DFT results

Task: estimate the HSE06+rVV10 on r2SCAN+rVV10 geometries result for one iron atom on an unsupported, defect-free monolayer of 1T-HfSe2 (adsorbed state, 48-atom supercell of the sheet).
Answer: highest filled level relative to the vacuum (on the atom's side) -5.52 eV and lowest empty level relative to the vacuum (on the atom's side) -4.64 eV

Q: What does HSE06-D3//r2SCAN+rVV10 give for AlMe3 adsorbed on GaN(0001), with H on three in four of the top Ga atoms (non-dissociative adsorption, θ = 0.95 nm⁻²) (remark: not checked against measurements; the slab has an unscreened polarization field; counts from the monomer, though the vapour can be largely dimers; a bond of the surface opens)?
A: The adsorption energy (negative if bound) is -1.85 eV.